{"formula": "polar-face SiO2/4H-SiC interface model 3", "case": "C atom (bonded to 4 Si at 1.88 to 2.02 Å; 2.0 Å from the defect's centre; 1.2 Å into the 4H-SiC from the interface at the Si face (0001) of 4H-SiC) at a Si dangling bond (backed by three C) (charge -1; 0.4 Å into the 4H-SiC from the interface at the Si face (0001) of 4H-SiC) in a stack", "xc": "HSE06", "remark": "one small model of the interface", "q_IAO(C) in the ground state [e]": -1.03}